HSE06 hybrid DFT run on rhombohedral NaLaTe₂ in #166 finished: calculated band gap Eg = 2.02 eV